DFT results

Compound  Symmetry  System  Theory  Remark  Result
In2SeS  P-6m2, #187  -  PBE+D3(BJ)  -  hole mass (harmonic mean over directions) 0.174 m_e; shear modulus (Hill average) 14.93 GPa; Young's modulus (Hill average) 38.08 GPa; elastic constant C11 67.42 GPa; elastic constant C12 22.47 GPa
MgHfTiO5  Amm2  -3.6% uniaxial strain along [001]  DFT (PBEsol)  doubtful  mean electron effective mass 3.66 electron masses
Hf2ZrSiO8  I-42m  -  DFT (PBEsol)  -  density 7.989 g/cm³; mean distance to the nearest neighbour 1.880 Å; lattice constant a 4.925 Å; lattice constant c 10.36 Å; mean distance from the Si site to its 4 nearest neighbours 1.672 Å
ReWMo2O12  I4mm  +2.4% uniaxial strain along [001]  DFT (PBEsol)  doubtful  density of states within about 0.4 eV of the Fermi level 0.140 states/eV per atom; energy relative to the unstrained cell 2.976 meV/atom